{"formula": "cubic NbFe4Au", "sg": "F-43m, No. 216", "xc": "r2SCAN+rVV10", "total magnetic moment per atom [Bohr magnetons per atom]": 1.42}
{"formula": "rhombohedral MgNi2SbO6", "sg": "R3, No. 146", "xc": "r2SCAN+rVV10", "total magnetic moment per atom [Bohr magnetons per atom]": 0.00}
{"formula": "chalcopyrite MgSnAs2", "xc": "r²SCAN", "total magnetic moment per atom [Bohr magnetons per atom]": 0.00}
{"formula": "tetragonal TaAl2", "sg": "I4_1/amd, No. 141", "xc": "r²SCAN", "total magnetic moment per atom [Bohr magnetons per atom]": 0.00}
{"formula": "ThBC", "sg": "P4122", "xc": "r2SCAN+rVV10", "total magnetic moment per atom [Bohr magnetons per atom]": 0.00}
{"formula": "alpha-tantalum hemicarbide", "sg": "P-3m1, No. 164", "xc": "r2SCAN+rVV10", "total magnetic moment per atom [Bohr magnetons per atom]": 0.00}
{"formula": "B20 cobalt monogermanide", "xc": "r²SCAN", "remark": "the magnetic order is undecided", "total magnetic moment per atom [Bohr magnetons per atom]": 0.00}
{"formula": "hexagonal Y12Mn5C15", "sg": "P-62m, No. 189", "xc": "r²SCAN", "total magnetic moment per atom [Bohr magnetons per atom]": 0.08}